DFT results

| crystal | space group | system | theory | remark | result |
|---|---|---|---|---|---|
| CoPt3Ni2Al6 | C2/m | Ge substituting for Al (next to 2 Co, 2 Ni and 4 Pt), 1 in 12 | BEEF-vdW | not the ground state; doubtful: it includes the strain energy of another functional's geometry | energy of substitution 1.75 eV |
| MoPt2S5Te | Cm, no. 8 | - | CAM-B3LYP | - | calculated energy gap 3.18 eV |
| hafnium palladium silicide (HfPdSi) | P-62m, no. 189 | - | OFR2 | - | density of states N(E) averaged over approximately E_F ± 0.2 eV 0.383 states/eV per atom |
| intermetallic AuZn2Ga(110) | P4/mmm, no. 123 | 7.4 Å slab | DFT-PBEsol | doubtful | density of states N(E) averaged over approximately E_F ± 0.2 eV 0.269 states/eV per atom |
| Ca4GeS5 | - | (100) thin film, ~9 Å thick, indexed on the ordered crystal's axes | AM05 | - | electron affinity (EA) 1.71 eV |
| MgCu2GeTe4 | I-42m, no. 121 | - | DFT (r2SCAN) | - | heat of formation -0.34 eV per atom |
| Sr3Al3SiGeNbO14 | P3, no. 143 | - | SevenNet-0 (machine-learned potential) | - | volume per atom 13.4 Å3/atom |
| AgZnCdGaTe4 | Pm | - | vdW-DF2 | - | calculated energy gap 0.00 eV |
| strontium silver silicide (SrAgSi) | I-4m2, no. 119 | Au-for-Ag substitution (Au_Ag), 1/10 substitution | TM | doubtful: it includes the strain energy of another functional's geometry | energy of substitution -0.80 eV |
| intermetallic PtAg3 | P-6m2, no. 187 | - | DFT (r2SCAN) | - | density of states N(E) averaged over approximately E_F ± 0.4 eV 0.324 states/eV per atom |
| ordered Sn0.1875Ge0.4375Si0.375 | Cm, no. 8 | neutral Sn-site vacancy (V_Sn) (site 3 of 3), 32 atoms per supercell, pure elements as reference | optB88-vdW | doubtful: it includes the strain energy of another functional's geometry | E_f 0.65 eV |
| intermetallic Ti2NbMn3 | P4/mmm, no. 123 | Ta-for-Ti substitution (Ta_Ti), 1/8 substitution | DFT (r2SCAN) | doubtful | density of states N(E) averaged over approximately E_F ± 0.4 eV 0.660 states/eV per atom; degree of spin polarisation around E_F -44.75 %; cell spin magnetic moment 7.012 μB; maximum local spin moment 2.737 μB |
| hafnium titanium zirconium oxide (Hf5TiZr2O2) | I4/mmm, no. 139 | - | DFT-PBEsol | - | volume per atom 17.3 Å3/atom |
| intermetallic Nb2IrCo3 | P63/mmc, no. 194 | - | MACE-MPA-0 (machine-learned potential) | - | G_VRH 81.30 GPa; E_VRH 218.6 GPa; single-crystal elastic constant C11 366.3 GPa; single-crystal elastic constant C12 183.1 GPa; single-crystal elastic constant C13 168.1 GPa; single-crystal elastic constant C33 338.9 GPa |
| α-cristobalite beryllium fluoride(001) | - | 8.3 Å slab | v2-sregTM | - | electron affinity (EA) 2.66 eV |
| intermetallic Co5Pt4 | - | (110) thin film, ~11 Å slab cut parallel to {100} of the cubic parent structure, with Ni occupying the outermost Co sites | DFT (r2SCAN) | - | net spin moment 1.13 μB per atom |
| Hf2Cu2Ga | P4/mbm | - | vdW-DF-cx | - | density of states N(E) averaged over approximately E_F ± 0.4 eV 0.630 states/eV per atom |
| zirconium aluminum antimonide (Zr5AlSb3) | P63/mcm, no. 193 | - | DFT (r2SCAN) | - | a-axis lattice constant 8.688 angstrom; c 5.846 angstrom |
| titanium molybdenum telluride (TiMo3Te8) | Pmm2, no. 25 | neutral Mo-site vacancy (V_Mo) (site 2 of 3), 24 atoms per supercell, pure elements as reference | r²SCAN+rVV10 | - | E_f 3.32 eV |
| intermetallic LiInMn4Rh6 | I4/mmm, no. 139 | - | DFT (r2SCAN) | - | density 9.349 g cm⁻³; mean nearest-neighbour distance 2.616 angstrom; a-axis lattice constant 4.277 angstrom; c 18.62 angstrom; average bond length from In to its 14 closest atoms 2.867 angstrom; average bond length from Li to its 14 closest atoms 2.863 angstrom |
| zirconium germanide (Zr2Ge) | I4/mcm, no. 140 | - | PET-MAD-S 1.6 (machine-learned potential) | - | G_VRH 66.18 GPa; E_VRH 166.1 GPa; single-crystal elastic constant C11 191.3 GPa; single-crystal elastic constant C12 84.38 GPa; single-crystal elastic constant C13 66.80 GPa; single-crystal elastic constant C33 199.2 GPa |
| barium ruthenium rhodium phosphide (BaRuRhP2) | I-4m2, no. 119 | - | HISS | - | density of states N(E) averaged over approximately E_F ± 0.4 eV 0.277 states/eV per atom |
| roquesite (copper indium sulfide) | - | As-for-In substitution (As_In), 1/8 substitution | hybrid DFT (HSE06) | - | energy of substitution 2.67 eV |
| C11b Cr2Al | I4/mmm, no. 139 | Be-for-Al substitution (Be_Al), 1/9 substitution | DFT (r2SCAN) | - | energy of substitution 0.96 eV |
| Pd3Ge4 | R-3m | - | DFT (r2SCAN) | - | a-axis lattice constant 3.940 angstrom; c 27.18 angstrom |
| intermetallic Sc3Hf2ZrIr6 | Cmmm, no. 65 | - | DFT (LDA) | doubtful: it includes the strain energy of another functional's geometry | mixing energy relative to ScHfIr2 and ScZrIr2 in the P4/mmm structure 1.875 meV/atom |
| molybdenum nitride (Mo2N3) | Cm, no. 8 | neutral N self-interstitial (N_i), in the nitrogen-rich limit, using a cell of 30 atoms | r²SCAN+D3(BJ)-ATM | doubtful: it includes the strain energy of another functional's geometry | E_f 3.59 eV |
| CaAgGa4 | C2/m | - | PET-OMAD-S (machine-learned potential) | - | G_VRH 12.25 GPa; E_VRH 34.39 GPa; ν_H 0.404; longitudinal acoustic velocity (polycrystalline average) 3.518 km/s; v_t (polycrystal) 1.412 km/s; Debye characteristic temperature from elastic data 177.7 K |
| NiAs-type titanium monoselenide | - | Re-for-Ti substitution (Re_Ti), 1/18 substitution | r²SCAN+SOC | - | density of states N(E) averaged over approximately E_F ± 0.4 eV 0.707 states/eV per atom |
| Ta2NbVN4 | Pmm2 | - | hybrid DFT (HSE06) | - | density of states N(E) averaged over approximately E_F ± 0.4 eV 0.043 states/eV per atom |
| BaVAsO6 | P312, no. 149 | neutral O-site vacancy (v_O), periodic cell with 27 atoms | DD-r²SCANH | doubtful | calculated largest energy gap near the Fermi level 3.028 eV |
| La2Al2Ge | Cmcm | (100) surface, 8.2 Å film | DFT-PBEsol | doubtful: the cells may differ in a second way, such as a distortion that only some of them made, so their differences needn't come from the stated change | vacuum work function 3.23 eV |